Calculated properties

At the r2SCAN+rVV10 level, Al1 As1 O3 (space group Pnma, no. 62) shows a shear modulus of 112 GPa and a Young's modulus of elasticity of 278 GPa.